First-principles data

4H-SiC, Fe dopant on a Si site, 4H polytype, charge 0, spin 2, on the hexagonal site of Si, about Cs symmetry, nucleus: C with 3 Si at 1.86 Å and 1 Fe at 1.98 Å, 1.98 Å from the atom with the most spin | r²SCAN on HSE06 geometries (remark: in a test radical the isotropic part was over 25% off the all-electron value) | isotropic ¹³C hyperfine coupling constant 10.1 MHz | dipolar part of the ¹³C hyperfine interaction, (A∥ − A$_{iso}$)/2 4.00 MHz